Computed values

Within mBEEF, a neutral N vacancy (site 3 of 3) in HfTi7N4 (space group Imm2) (36-atom cell, from the pure elements) (remark: doubtful: it includes the strain energy of another functional's geometry) is found to have a formation energy of 4.29 eV.